When the (110) surface of Li2CdSiTe3Se in Cm (against: water) is calculated with band alignment (HSE06, as a correction to r²SCAN+rVV10) (remark: from the mean of two faces 0.6 eV apart; about 0.6 eV less on a face of like energy; a learned potential puts a cut that couldn't be used 0.05 J/m² lower), the lower of the HER and OER driving forces at pH 7 for the most stable facet (HSE06) is 0.39 eV.